Computed values

At the r2SCAN+rVV10 level, KCmSiS4 (#4) shows a volume per atom of 25 Å^3/atom.
At the r2SCAN level, rubidium lithium mercury fluoride (Rb3Li2HgF9) (#164) shows a volume per atom of 15 Å^3/atom.